Computed values

With DFT-LDA, we obtain for CIN (space group R3m) (P = 1 GPa) a theoretical direct band gap of 3.890 eV.
Calculations on Al2STe2 (space group Imm2) with HSE06 hybrid DFT yield a theoretical direct band gap of 3.450 eV.